1. vacuum-separated Hf0.5Zr0.5O2 (-111) slab containing 6 cation layers and constructed from the monoclinic structure (space group P21/c), Hf and Zr in alternate planes, bare, doped with 1 Ce for Hf per 44 Å² cell, dopants in the outermost cation layer: one-shot HSE06 on r2SCAN+rVV10 orbitals and geometries (remark: the same calculation in r2SCAN+rVV10 missed its lab check) Ce segregation energy relative to the film center, negative when favorable -1.069 eV per Ce